{"formula": "Ag3Ir", "sg": "Pm-3m", "xc": "PBEsol", "theoretical density [g/cm^3]": 13.52, "mean distance to the closest neighbouring atom [Å]": 2.819, "a [Å]": 3.987, "avg. distance from Ir to its 12 NNs [Å]": 2.819, "avg. distance from Ag to its 12 NNs [Å]": 2.819}